{"compound": "trigonal Al2YSi2", "space_group": "P-3m1, no. 164", "method": "r2SCAN", "mass density [g cm⁻³]": 3.30, "energy relative to competing phases [meV/atom]": -12, "cohesive energy of the solid [eV per atom]": 4.54, "density of states at the Fermi energy [per eV per atom]": 0.31}
{"compound": "cubic AlRb2BO4", "space_group": "F-43m, no. 216", "method": "r2SCAN", "net magnetization [μB per atom]": 0.00}